Calculated properties

formula & symmetry & theory & shortest bond length from N to its first coordination sphere [angstrom] & longest center-to-vertex distance in the N coordination polyhedron [angstrom] \\
\hline
Ga4Al2N4SbP & Cm & r2SCAN meta-GGA & 1.904 & 2.074 \\